{"compound": "alpha′-Ag3In(1 1 1) slab", "space_group": "Pm-3m", "system": "4.8 Å film", "method": "hybrid DFT (HSE06)", "remark": "doubtful: it includes the strain energy of another functional's geometry", "surface energy σ [J/m^2]": 0.58}
{"compound": "Nb3VO8", "space_group": "Pm", "method": "hybrid DFT (HSE06)", "net magnetic moment μ [μB/atom]": 0.25}
{"compound": "AgHg2InS4", "space_group": "I-42m", "method": "rVV10", "calculated bandgap [eV]": 0.00}
{"compound": "TaWS2Te2", "space_group": "P-6m2", "system": "Nb substituting for Ta, 25% Nb", "method": "r2SCAN+D3(BJ)", "remark": "doubtful: the cells may differ in a second way, such as a distortion that only some of them made, so their differences needn't come from the stated change", "length of lattice vector a [Å]": 3.413, "cell length c [Å]": 13.18, "average bond length at the dopant site (6 nearest neighbors) [Å]": 2.497, "relative change in mean atomic volume [%]": 0.108}
{"compound": "BaPd4Ge4(1 0 1) slab", "space_group": "I4/m", "system": "8.3 Å film", "method": "DFT (r2SCAN)", "average DOS within approximately ±0.2 eV of the Fermi level [states/eV per atom]": 0.378}
{"compound": "ordered Rb0.5Cs0.5Au2P", "space_group": "F222", "method": "rMGGAC", "onset energy of strong light absorption (abs. coeff. 10/μm) [eV]": 1.805, "R at 589 nm [%]": 33.04, "RI at 589 nm": 3.559, "extinction coefficient κ (λ = 589 nm)": 0.688, "RI at 193 nm": 1.411, "extinction coefficient κ (λ = 193 nm)": 0.998}
{"compound": "AlGaS2Se", "space_group": "Cm", "method": "DFT (PBEsol)", "mean atomic volume [A^3/atom]": 22.4}
{"compound": "RbGaSbH", "space_group": "P3m1", "method": "PET-OMAD-S (machine-learned potential)", "mean atomic volume [A^3/atom]": 25.7}
{"compound": "B5P2As2Sb", "space_group": "Imm2", "system": "Ga substituting for B (next to 2 As and 2 Sb), 1 in 25", "method": "LC-ωPBE", "calculated largest eigenvalue gap in the neighborhood of the Fermi level [eV]": 5.277, "calculated energy gap between occupied and unoccupied states [eV]": 5.277}
{"compound": "V3Ag2", "space_group": "I4/mmm", "system": "Fe atom occupying a vanadium lattice site (Fe_V) (8-fold site), 1 in 15", "method": "hybrid DFT (HSE06)", "average DOS within approximately ±0.4 eV of the Fermi level [states/eV per atom]": 0.580}
{"compound": "CaInCl3", "space_group": "Cmcm", "system": "neutral H interstitial (H_i), 30-atom cell, from the pure elements", "method": "r2SCAN+rVV10", "energy of formation [eV]": 1.46}
{"compound": "MgNi2In", "space_group": "P4/mmm", "system": "neutral Mg antisite on the Ni site (MgNi), 32-atom cell, from the pure elements", "method": "AM05", "remark": "doubtful: it includes the strain energy of another functional's geometry", "energy of formation [eV]": 0.66}
{"compound": "TiNi2Al5", "space_group": "I4/mmm", "system": "neutral He interstitial (He_i), 32-atom cell", "method": "DFT (PBEsol)", "average DOS within approximately ±0.4 eV of the Fermi level [states/eV per atom]": 0.355}
{"compound": "Rb2CoS2", "space_group": "Ibam", "system": "P atom occupying a S lattice site (PS), 12.5% P", "method": "PBEsol+DMFT", "remark": "not the ground state", "highest long-lived on-site d-electron moment in the paramagnetic (PM) phase [μB]": 2.028, "highest instantaneous on-site magnetic moment of the d electrons [μB]": 2.157}
{"compound": "ordered NbW0.5Mo0.5Se4", "space_group": "P3m1", "system": "Cr atom occupying a Nb lattice site (CrNb) (site 1 of 2), 1 in 8", "method": "rVV10", "average DOS within approximately ±0.4 eV of the Fermi level [states/eV per atom]": 0.355, "electron spin polarization in an energy window around EF [%]": -12.80, "largest single-site spin moment (m_max) [μB]": 2.000}
{"compound": "ordered ScAs0.5Sb0.5", "space_group": "P4/mmm", "method": "HISS+SOC", "average DOS within approximately ±0.2 eV of the Fermi level [states/eV per atom]": 0.067}
{"compound": "TiCo2Ni", "space_group": "P4/mmm", "system": "neutral Co-on-Ni antisite, 32-atom cell", "method": "DFT (r2SCAN)", "remark": "doubtful", "average outward breathing displacement of the defect's nearest neighbours [Å]": -0.003, "largest displacement magnitude among host-lattice atoms [Å]": 0.033}
{"compound": "IrPtSn4", "space_group": "P4/mmm", "method": "PET-MAD-S 1.6 (machine-learned potential)", "mean atomic volume [A^3/atom]": 22.0}
{"compound": "Ba2Pd2SeS3", "space_group": "Pm", "method": "DFT (r2SCAN)", "calculated bandgap [eV]": 0.41}
{"compound": "Ni2HfGe2(1 0 0) slab", "space_group": "I4/mmm", "system": "5.7 Å film", "method": "HISS", "calculated bandgap [eV]": 0.00}
{"compound": "V5Ru6Zn", "space_group": "Cmmm", "method": "DFT-LDA", "calculated bandgap [eV]": 0.00}
{"compound": "Zr3Ru4Ga", "space_group": "C2/m", "method": "hybrid DFT (HSE06)", "calculated bandgap [eV]": 0.00}
{"compound": "Zr6Al2P", "space_group": "P-62m", "method": "MACE-MPA-0 (machine-learned potential)", "remark": "without LO-TO splitting", "highest phonon wavenumber at q = 0 (without LO–TO splitting) [cm⁻¹]": 258}
{"compound": "MoWRu5Cu", "space_group": "Amm2", "method": "DFT (PBEsol)", "mean atomic volume [A^3/atom]": 13.6}
{"compound": "Mg3Pt4Zn", "space_group": "I4/mmm", "system": "neutral Mg-on-Zn antisite, 32-atom cell, from the pure elements", "method": "MACE-MPA-0 (machine-learned potential)", "energy of formation [eV]": -0.49}
{"compound": "WMoCr(1 0 0) slab", "space_group": "P4/nmm", "system": "4.6 Å film", "method": "DFT-LDA", "remark": "doubtful: it includes the strain energy of another functional's geometry", "surface energy σ [J/m^2]": 3.86}
{"compound": "Zr2PdS4", "space_group": "I41/amd", "system": "neutral Zr antisite on the Pd site (ZrPd), 28-atom cell", "method": "DFT (PBEsol)", "average outward breathing displacement of the defect's nearest neighbours [Å]": 0.064, "largest displacement magnitude among host-lattice atoms [Å]": 0.150}
{"compound": "SrIr5Zn7", "space_group": "C2", "system": "Cd atom occupying a Zn lattice site (CdZn) (next to 5 Ir, 1 Sr and 4 Zn), 1 in 14", "method": "DFT (PBEsol)", "average DOS within approximately ±0.4 eV of the Fermi level [states/eV per atom]": 0.588}
{"compound": "ordered Hf2In0.5Ga0.5", "space_group": "P4/mcc", "method": "optB88-vdW", "average DOS within approximately ±0.4 eV of the Fermi level [states/eV per atom]": 1.056}
{"compound": "PtNi5(1 1 0) slab", "space_group": "P4/mmm", "system": "5.5 Å film", "method": "hybrid DFT (HSE06)", "remark": "doubtful: the run may have ended in a false, metastable or unconverged electronic or spin state", "average DOS within approximately ±0.2 eV of the Fermi level [states/eV per atom]": 0.285, "electron spin polarization in an energy window around EF [%]": -32.97, "largest single-site spin moment (m_max) [μB]": 1.124}
{"compound": "CdZn2Te3", "space_group": "Imm2", "method": "HISS", "calculated bandgap [eV]": 2.21}
{"compound": "ordered Hg0.25Zn0.75S0.75Te0.25", "space_group": "P3m1", "method": "DFT-LDA", "remark": "doubtful: it includes the strain energy of another functional's geometry", "heat of formation [eV per atom]": -0.52}